HSE06 predicts that ScMg3AlO6 (scandium magnesium aluminum oxide) (No. 160) has a me* of 0.44 m_0.

DD-r2SCANH gives AlHBr (No. 12) (at the lattice parameters of InHBr) a calculated bandgap of 2.9 eV.

MS2 predicts that CsH2I (Pmmn) (+2.4% biaxial strain in the (001) plane) has a strain energy of 1.561 meV atom⁻¹ and an average of the two in-plane principal stresses (tension taken as positive) of 0.331 GPa.

r2SCAN predicts that intermetallic MgHfAg2 (No. 225) has a bulk modulus B of 107 GPa.

BLYP predicts that gamma-Mg2GeO4 (+3% [001] uniaxial strain) has a calculated minimum direct energy gap of 2.896 eV. Experimentally, Mg2GeO4 (spinel, Fd-3m) has an optical gap of 5.1 eV (film, spectroscopic ellipsometry).

HSE06 predicts that intermetallic NbWMo4 (No. 35) has a cell volume per atom of 16 Å3/atom.

vdW-DF2 gives Cs2KPdCl5F (No. 8) a cell volume per atom of 30 Å3/atom.

r2SCAN gives intermetallic LaAu2Zn2 (No. 139) (+1.5% [001] uniaxial strain) a cell volume per atom of 21 Å3/atom.